Computed values

| formula | case | functional | remark | result |
|---|---|---|---|---|
| Nb(CH₃)Cl₂/NbSi₂(101̄2) (Si-terminated) | - | rev-vdW-DF2 | the surface itself rearranges | longest C-H bond length within the adsorbate 1.12 Å; longest Nb-Cl bond length within the adsorbate 2.51 Å |
| Ru(cyclo[CH2CHCHCHCHCH])(cymene) adsorbed on Ru(10-11) | cymene: p-cymene | rev-vdW-DF2 | - | longest C-H bond length within the adsorbate 1.17 Å |